DFT results

compound  case  method  remark  min. Ru-O bond distance [angstrom]  d_max(Ru–O) [angstrom]  d_min(Ru_ads–O_surf) [angstrom]  maximum Ru–O bond distance to the substrate [angstrom]  height along the surface normal, measured from the adsorbate-free slab's topmost heavy atom [angstrom]
low-cristobalite SiO2 (101) facet terminated by single silanols at 4.9/nm²  Ru atom (in CHO2Ru; bonded to 2 O, and to 2 O of the surface) of the adsorbed product of the step O-Ru(C5H5)* + HCOOH → O-Ru(O2CH)* + CpH (earlier: RuCp2 binds at O-H and loses Cp as CpH), at a coverage of 0.61/nm²  r²SCAN+rVV10  the product may have lower forms  2.06  2.15  1.95  2.17  0.4